Computed values

At the AM05 level, wurtzite BeS (P63mc) (+2% biaxial strain parallel to (0001)) shows a strain energy of 7.690 meV per atom and an average in-plane stress (σxx + σyy)/2 (tensile > 0) of 4.215 GPa.